Task: estimate the ωB97X-D3(BJ) result for gaseous Rh(C2H4)(SiH3)2(acac) (acac: acetylacetonate).
Answer: dipole moment 3.49 D

Task: estimate the scalar-relativistic r2SCAN result for a single gas-phase pair of neutral K and Tc atoms (lowest-lying state found, taken as positive with the positive pole at Tc).
Answer: dipole moment (1.2 Å apart) 0.85 D, dipole moment (1.3 Å apart) 0.66 D, dipole moment (1.4 Å apart) 0.12 D, dipole moment (1.5 Å apart) -0.54 D, dipole moment (1.6 Å apart) -1.23 D and dipole moment (1.8 Å apart) -2.72 D

Task: estimate the ωB97M-V without VV10//ωB97X-D3(BJ) result for gaseous TeCl(NMe2) (name: chloro(dimethylamido)tellurium).
Answer: dipole moment 2.35 D

Q: What does PBE0-D3(BJ) give for gaseous VCl3(OiPr)?
A: The dipole moment is 3.64 D, the HOMO energy is -7.52 eV, the computed HOMO-LUMO gap is 3.64 eV, the zero-point energy is 269.2 kJ/mol, the standard entropy at 298 K is 460 J/(mol K) and the harmonic wavenumber of the strongest infrared band is 996 cm-1.

Task: estimate the scalar-relativistic r2SCAN result for a single gas-phase pair of neutral Sb and Re atoms (lowest-lying state found, taken as positive with the positive pole at Re).
Answer: dipole moment (0.9 Å apart) -1.10 D, dipole moment (1 Å apart) -0.60 D, dipole moment (1.1 Å apart) -0.33 D, dipole moment (1.2 Å apart) -0.25 D, dipole moment (1.3 Å apart) -0.36 D and dipole moment (1.4 Å apart) -0.69 D

Q: What does ωB97M-V without VV10//ωB97X-D3(BJ) give for gaseous MoCl4(OMe) (name: tetrachloro(methoxo)molybdenum)?
A: The dipole moment is 4.43 D.

Q: What does PBE0-D3(BJ) give for gaseous TiCl3(iPr-amd) (iPr-amd: N,N'-diisopropylacetamidinato)?
A: The dipole moment is 6.86 D, the HOMO energy is -6.85 eV, the computed HOMO-LUMO gap is 4.13 eV, the zero-point energy is 654.5 kJ/mol, the standard entropy at 298 K is 596 J/(mol K) and the harmonic wavenumber of the strongest infrared band is 1585 cm-1.

Q: What does PBE0-D3(BJ) give for gaseous Al(CH3CH(CH2)CH3)2(CH2CHCH2)?
A: The dipole moment is 0.63 D, the HOMO energy is -6.48 eV, the computed HOMO-LUMO gap is 5.89 eV, the zero-point energy is 820.8 kJ/mol and the standard entropy at 298 K is 540 J/(mol K).

Q: What does scalar-relativistic r2SCAN give for a single gas-phase pair of neutral Co and Sn atoms (lowest-lying state found, taken as positive with the positive pole at Sn)?
A: The dipole moment (0.3 Å apart) is 1.79 D, the dipole moment (0.35 Å apart) is 0.84 D, the dipole moment (0.4 Å apart) is 1.77 D, the dipole moment (0.45 Å apart) is 2.11 D, the dipole moment (0.5 Å apart) is -1.05 D and the dipole moment (0.6 Å apart) is 0.29 D.

Q: What does scalar-relativistic r2SCAN give for a single gas-phase pair of neutral Mn and In atoms (lowest-lying state found, taken as positive with the positive pole at In)?
A: The dipole moment (2.2 Å apart) is -1.29 D, the dipole moment (2.4 Å apart) is -1.23 D and the dipole moment (2.6 Å apart) is -1.26 D.

Task: estimate the scalar-relativistic r2SCAN result for a single gas-phase pair of neutral Na and Si atoms (lowest-lying state found, taken as positive with the positive pole at Si).
Answer: dipole moment (0.8 Å apart) -1.25 D, dipole moment (0.9 Å apart) -1.37 D, dipole moment (1 Å apart) -1.45 D, dipole moment (1.1 Å apart) -1.53 D, dipole moment (1.2 Å apart) -1.66 D and dipole moment (1.3 Å apart) -1.89 D

Task: estimate the scalar-relativistic r2SCAN result for a single gas-phase pair of neutral Be and Ta atoms (lowest-lying state found, taken as positive with the positive pole at Ta).
Answer: dipole moment (1 Å apart) 3.11 D, dipole moment (1.1 Å apart) 3.06 D, dipole moment (1.2 Å apart) 2.85 D, dipole moment (1.3 Å apart) 2.47 D, dipole moment (1.4 Å apart) 1.20 D and dipole moment (1.5 Å apart) 1.57 D

Q: What does ωB97X-D3(BJ) give for gaseous Pt(SiClF2)Cl(CO)2?
A: The dipole moment is 0.99 D.

Task: estimate the PBE0-D3(BJ) result for gaseous SbMe2(iBu).
Answer: dipole moment 0.68 D, HOMO energy -6.32 eV, computed HOMO-LUMO gap 6.14 eV, zero-point energy 509.3 kJ/mol, standard entropy at 298 K 446 J/(mol K) and harmonic wavenumber of the strongest infrared band 3116 cm-1

Q: What does scalar-relativistic r2SCAN give for a single gas-phase pair of neutral In and Sn atoms (lowest-lying state found, taken as positive with the positive pole at Sn)?
A: The dipole moment (2.4 Å apart) is -0.59 D.

Task: estimate the scalar-relativistic r2SCAN result for a single gas-phase pair of neutral N and S atoms (lowest-lying state found, taken as positive with the positive pole at S).
Answer: dipole moment (0.35 Å apart) -4.14 D, dipole moment (0.4 Å apart) -4.09 D, dipole moment (0.45 Å apart) -4.03 D, dipole moment (0.5 Å apart) -3.98 D, dipole moment (0.6 Å apart) -3.90 D and dipole moment (0.7 Å apart) -1.96 D